## VSn2 in #180
r²SCAN results
electrons per atom (filled shells, V 3d): 4.0
band centre from the Fermi level (filled shells, V 3d): -1.51 eV
electrons per atom (filled shells, Sn 5s): 1.5
band centre from the Fermi level (filled shells, Sn 5s): -7.54 eV
electrons per atom (filled shells, Sn 5p): 2.7
band centre from the Fermi level (filled shells, Sn 5p): -3.86 eV

## ScHf2Co in Pnma
r²SCAN results
unscreened plasma energy of free electrons: 1.78 eV
least unscreened plasma energy over polarisations: 1.69 eV
lowest plasmon: 15.22 eV
sunlight absorbed by an opaque piece: 43 %
daylight through a 10 nm film: 21 %
width of hyperbolic range: 0.00 eV